DFT results

In experiments on SiC (4H, P63mc), the band gap is 3.2 eV (300 K). silicon carbide (P3m1, no. 156) was studied in MVS, where its calculated energy gap equals 2.25 eV.

In experiments on MnCl2 (hexagonal, R-3m), the density is 2.98 g/cm³ (298 K). manganese(II) chloride (P4/nbm, no. 125) was studied in PBEsol, where its ρ_calc equals 3.409 g/cm³, its mean nearest-neighbour distance equals 2.415 angstrom, its a-axis length equals 6.336 angstrom, its cell parameter along the c axis equals 6.107 angstrom and its mean bond length between the Cl site and its 3 nearest neighbours equals 2.593 angstrom.